1. (NH4)2PdCl6 (ammonium hexachloropalladate) (No. 14): r2SCAN+rVV10 band gap pressure coefficient -107 meV/GPa, theoretical band gap volume deformation potential 2.12 eV, theoretical aV (lowest direct gap) 2.12 eV, bulk modulus 19.8 GPa
2. H4HgO6Te (No. 33): r2SCAN+rVV10 band gap pressure coefficient 14.8 meV/GPa, theoretical band gap volume deformation potential -0.70 eV, theoretical aV (lowest direct gap) -0.56 eV, bulk modulus 47.4 GPa
3. Ba2TeSe5 (Cm): r2SCAN+rVV10 band gap pressure coefficient -48.0 meV/GPa, theoretical band gap volume deformation potential 1.56 eV, theoretical aV (lowest direct gap) 0.39 eV, bulk modulus 32.4 GPa
4. MgHfO3 (R-3): r2SCAN band gap pressure coefficient -0.5 meV/GPa, theoretical band gap volume deformation potential 0.07 eV, theoretical aV (lowest direct gap) 0.03 eV, bulk modulus 159 GPa